{"formula": "6-monolayer-thick WS₂ film with AbA/BcB/CaC/AbA/BcB/CaC stacking order", "case": "site order: bottom to top, uppercase = anion", "xc": "r²SCAN+rVV10", "remark": "not checked against measurements", "calculated band gap Eg [eV]": 1.15}
{"formula": "amorphous HfO₂ with a surface OH density of 6.7 nm⁻²", "case": "surface O atom (bonded to 3 Hf, and to Hf of the adsorbate; 3.6 Å below the adsorbate-free surface's top heavy atom; one of 2 alike) beside intact adsorbed Hf(OMe)4, surface concentration Γ = 0.84 nm⁻²", "xc": "r²SCAN ΔSCF on r²SCAN+rVV10 geometries", "remark": "its lab check passed, but had no case like this; one small patch, and a learned potential made the glass", "oxygen 1s ionisation energy referred to the adsorbate-free surface's vacuum level after calibration against a single measured line [eV]": 534.75, "EB(O 1s) − EB(substrate O 1s) [eV]": 0.40, "initial-state component of the O 1s binding energy shift with respect to the substrate line [eV]": 0.33, "relaxation contribution to the O 1s chemical shift with respect to the substrate peak [eV]": 0.07}
{"formula": "C replacing O near the interface of an amorphous HfO₂ layer on amorphous In₂O₃", "case": "at a depth of 6.4 Å in amorphous In₂O₃ from interface 1", "xc": "TASK", "remark": "one site in one model; shallow levels aren't counted; includes a wider rearrangement of the stack", "most stable charge state over the full EF range of the a-In₂O₃ bandgap [e]": 4}
{"formula": "CH₃ adsorbed on Co/Si-terminated CoSi(100)", "case": "periodic surface cell of 1.17 square nanometres", "xc": "rev-vdW-DF2", "remark": "not checked against measurements; the surface itself rearranges; lies above a mixture of thinner and denser layers in rev-vdW-DF2", "adsorption energy per adsorbate averaged over the adlayer, 12.8 per square nanometre, negative if bound [eV]": -1.15}
{"formula": "OH-terminated amorphous SiO₂ (4.1 OH nm⁻²)", "case": "bis(ethylbenzene)molybdenum adsorbed on a full inhibitor layer of bis(dimethylamino)dimethylsilane (bound by SiMe2(NMe2)2 + H* → SiC4H12N* + C2H7N; 2.1 per nm²), less one molecule per cell,, 1.45 nm² periodic slab model", "xc": "transition-state theory on r²SCAN+rVV10", "remark": "not checked against measurements; one patch of a glass that a learned potential made; the reference layer relaxed to a lower form; the slab has a lower form; with estimated vibrations", "Arrhenius activation energy of molecular desorption at 250 °C [eV]": 0.81, "log10(A_des / s⁻¹) for molecular desorption at 250 °C": 18.4, "log10(k_des/s⁻¹) for molecular desorption at 150 °C": 8.8, "log10(k_des/s⁻¹) for molecular desorption at 250 °C": 10.7, "log10(k_des/s⁻¹) for molecular desorption at 350 °C": 11.9}
{"formula": "the reaction MoCl4* → MoCl3* + Cl* on Mo(110) precovered with 7.1 NH per nm²", "case": "1.12 nm² cell", "xc": "harmonic transition-state theory on optB88-vdW//rev-vdW-DF2", "remark": "the same calculation in rev-vdW-DF2 missed its lab check on clean surfaces' barriers; the layer has a lower arrangement that the search missed; the barrier may be far too high, as the path may not begin at the reactant's lowest pose; the layer rearranges into a higher form than its reference, and a lower one may exist; the search may have missed a lower arrangement of the layer; may be too fast, as any rise to the separated fragments isn't counted", "base-10 logarithm of the reaction probability per incident gas molecule at 300 °C, if not blocked by the layer": 0.0}
{"formula": "Si₂H₆/amorphous InGaZnO₄ adsorption system with a bare substrate", "case": "molecular adsorbate, areal density 0.86 nm⁻²", "xc": "r²SCAN+rVV10 in VASP", "remark": "not checked against measurements; one small patch, and a learned potential made the glass; at best metastable, as a reacted form is lower in r2SCAN+rVV10", "binding energy to the surface (negative if bound) [eV]": -0.95}
{"formula": "aqueous conversion of [Zn(OH)2(H2O)3] (distorted trigonal bipyramidal, singlet) to [Zn(OH)2(H2O)] (T-shaped, singlet)", "case": "stoichiometry completed with H₂O(l)", "xc": "ωB97M-V/SMD//B3LYP-D4 with no outer waters", "remark": "not checked against measurements", "standard free energy change ΔG° at 25 °C [kJ mol⁻¹]": 6.2}
{"formula": "appearance of H⁺ from gaseous CH₂CHO under electron impact (co-products: CHCHO + 2 e⁻)", "case": "parent molecule: vinoxy radical", "xc": "B2GP-PLYP-D3(BJ)//ωB97X-D3(BJ)", "remark": "not checked against measurements; a species has a lower, rearranged form", "thermochemical onset at 0 K [eV]": 18.23}
{"formula": "amorphous multicomponent oxide with In, Ga and Zn cations in a mole ratio of 3:1:2", "case": "Ga atom (bonded to 4 O; 3.50 Å from the defect) at an O vacancy holding one H (charge -1; as H on metal; the missing O was bonded to 4 In; nearest metals In at 1.9 Å, In at 2.0 Å, In at 2.3 Å, In at 2.3 Å and Ga at 3.5 Å)", "xc": "HSE06 on r²SCAN geometries", "remark": "such values missed their lab check; a learned potential made the glass; metals trap two of the electrons, and in HSE06 such forms are almost never as stable as charge +1", "nuclear quadrupole coupling constant C_Q of ⁷¹Ga [MHz]": 12.0}
{"formula": "solute CH₂O₂ in liquid H2O", "case": "singlet, protonated at carboxyl O; ligand, in any protonation state: formate", "xc": "B3LYP-D4/C-PCM with no outer waters", "bond distance d(O–H) for the H with the most positive atomic charge [Å]": 0.979, "zero-point vibrational energy [kJ mol⁻¹]": 87.2}
{"formula": "a-Si₂N₂O (NH₂: 1.7 nm⁻², OH: 3.4 nm⁻², NH: 3.4 nm⁻²)", "case": "reaction N-H* + B2H6 → N-B2H5* + H2, supercell area 1.18 nm², p_gas = 10 Pa", "xc": "transition-state theory on ωB97M-V//r²SCAN+rVV10", "remark": "r2SCAN+rVV10 missed its lab check on sticking probabilities; a lower path may exist; its edge-sharing tetrahedra may be unusually reactive; one patch of a glass that a learned potential made; other bonds change too; the slab has a lower form; with estimated vibrations", "base-10 logarithm of the per-site net rate in s⁻¹ at 150 °C, assuming no competing reactions": -11.3, "base-10 logarithm of the per-site net rate in s⁻¹ at 250 °C, assuming no competing reactions": -8.9, "base-10 logarithm of the per-site net rate in s⁻¹ at 350 °C, assuming no competing reactions": -7.3, "base-10 logarithm of the per-site net rate in s⁻¹ at 450 °C, assuming no competing reactions": -6.1}
{"formula": "wz-CoO(0001) with 5.7 bridging OH nm⁻², as a model of the native oxide on cobalt", "case": "reaction HfCl4 → HfCl3* + Cl*, supercell area 1.40 nm², p_gas = 10 Pa", "xc": "transition-state theory on optB88-vdW//r²SCAN+rVV10", "remark": "r2SCAN+rVV10 missed its lab check on sticking probabilities; includes a rearrangement of the surface; this method nearly closes the oxide's gap", "base-10 logarithm of the per-site net rate in s⁻¹ at 150 °C, assuming no competing reactions": 4.1, "base-10 logarithm of the per-site net rate in s⁻¹ at 250 °C, assuming no competing reactions": 3.8, "base-10 logarithm of the per-site net rate in s⁻¹ at 350 °C, assuming no competing reactions": 3.5, "base-10 logarithm of the per-site net rate in s⁻¹ at 450 °C, assuming no competing reactions": 3.1}
{"formula": "Ru(0001), with a quarter layer of O in hcp hollows (2×2)", "case": "Mg atom (bonded to 6 C, and to O of the surface) of intact adsorbed MgCp2, coverage 0.99 per nm²", "xc": "PBEsol ΔSCF on r²SCAN+rVV10 geometries", "remark": "not checked against measurements; partly dissociated, with a bond stretched by over 18%", "core-level Mg 2p3/2 binding-energy shift (relative to Mg bonded to 10 C in gaseous MgCp2, after adding the adsorbate-free surface's work function) [eV]": -0.75}
{"formula": "trigonal Pd₂Al₃", "sg": "P-3m1", "case": "V_Pd-V_Al divacancy", "xc": "DFT (PBEsol)", "remark": "the same calculation in r2SCAN missed its lab check on diffusion in compounds", "effective E_f of the defect in stoichiometric material at 300 °C [eV]": 2.84}
{"formula": "tetragonal tungsten disilicide", "sg": "I4/mmm", "case": "cleavage along the (101) plane, C11b structure, cleaved between layers 0.98 Å apart, both surfaces Si-terminated", "xc": "DFT (r2SCAN)", "decohesion stress at 1.05 Å opening without atomic relaxation [GPa]": 26.9, "decohesion stress at 1.4 Å opening without atomic relaxation [GPa]": 12.2, "decohesion stress at 1.9 Å opening without atomic relaxation [GPa]": 4.54, "decohesion stress at 2.6 Å opening without atomic relaxation [GPa]": 2.00, "decohesion stress at 3.6 Å opening without atomic relaxation [GPa]": 0.70}
{"formula": "bare Cu(111)", "case": "Mo atom (bonded to 5 Cl, and to 3 Cu of the surface) of intact adsorbed MoCl5, coverage 1.14 per nm²", "xc": "RPBE ΔSCF on r²SCAN+rVV10 geometries", "remark": "not checked against measurements; about the mean of a spin-split line; may include a change of magnetic state; less sure for a transition metal in a compound", "Mo 3d5/2 binding energy plus the adsorbate-free surface's work function minus the 3d5/2 binding energy of Mo bonded to 6 C in gaseous molybdenum hexacarbonyl [eV]": -1.64}
{"formula": "an O vacancy near the interface of amorphous Al2O3 on β-Ga2O3(-201)", "case": "3.3 Å into the β-Ga2O3 from interface 1, total charge +1, reaction: H in the O vacancy → the vacancy + H on a nearby anion", "xc": "HISS", "remark": "one path at one site in one model; not checked against measurements", "forward barrier height [eV]": 2.70}
{"formula": "gas-phase dissociation PH(iPr) → P(iPr) + H", "xc": "PBE0-D3(BJ)//ωB97X-D3(BJ)", "remark": "not checked against measurements", "D_0 [eV]": 3.14}
{"formula": "slab model of the tetragonal Hf₀.₅Zr₀.₅O₂ (001) surface (P42/nmc, free-standing, 6 cation layers)", "case": "indexed on a 3.6 × 3.6 × 5.2 Å cell, Hf and Zr in alternate planes, with 1 × (3 O replaced by 2 N) on each face per 26 Å² cell", "xc": "r²SCAN+rVV10", "remark": "not checked against measurements; the film left that phase as it relaxed, and what it became depends on the search", "average nearest-neighbour bond length in cation plane 1 counted inwards from the surface (mean of upper and lower faces) [Å]": 2.078, "average nearest-neighbour bond length in cation plane 2 counted inwards from the surface (mean of upper and lower faces) [Å]": 2.133, "average nearest-neighbour bond length in cation plane 3 counted inwards from the surface (mean of upper and lower faces) [Å]": 2.140}
{"formula": "SiCl₂SiCl₃* on CoSi₂(111) (Si-terminated) with 2.7 Co per nm² pre-adsorbed", "case": "periodic surface cell of 1.12 square nanometres", "xc": "rev-vdW-DF2", "remark": "this method missed its lab check on clean surfaces; an adsorbate has partly split", "formation energy referenced to gas-phase HCl, SiH₄ and H₂ [eV]": -6.49, "ΔE_ads relative to the clean surface (positive = weaker adsorption) [eV]": -1.27}
{"formula": "cubic ruthenium monosilicide", "sg": "Pm-3m", "case": "Oᵢ migration, exposed to H₂O and H₂ at 1 bar each, extrapolated from infinite dilution, ignoring compound formation", "xc": "RPBE + harmonic transition-state theory on rescaled r²SCAN geometries and vibrations", "remark": "not checked against measurements; reaching this path from the most stable site may cost more", "log₁₀ of the permeability Φ (atoms m⁻¹ s⁻¹) at 100 °C": -42.4, "log₁₀ of the permeability Φ (atoms m⁻¹ s⁻¹) at 400 °C": -14.3, "log₁₀ of the permeability Φ (atoms m⁻¹ s⁻¹) at 800 °C": -1.2}
{"formula": "monoclinic HfO2(010) between W(110) electrodes", "case": "O atom (bonded to 3 W at 2.05 to 2.19 Å and 1 Hf at 2.06 Å; 1.3 Å outside the electrode's outer plane) in a stack", "xc": "r²SCAN ΔSCF", "remark": "atoms' shifts narrowly missed their lab check; one small model of the interface; the oxide's binding energies are probably too high", "BE(O 1s) from the Fermi level after calibration against a single measured line [eV]": 531.23}
{"formula": "a-InZnO (In:Zn = 1:3)", "case": "O atom (bonded to 2 In and 2 Zn; 2.70 Å from the defect) (the lower in coupling of 2 such) at interstitial H (charge -1; as a hydroxyl; nearest metals Zn at 2.2 Å, Zn at 2.3 Å, In at 2.5 Å, In at 2.6 Å and In at 2.6 Å)", "xc": "LAK on r²SCAN geometries", "remark": "such values missed their lab check; a learned potential made the glass; it may ionize in a larger cell; metals trap two of the electrons, and in HSE06 such forms are almost never as stable as charge +1; includes a lasting rearrangement of the glass", "¹⁷O quadrupolar coupling constant C_Q [MHz]": 0.92}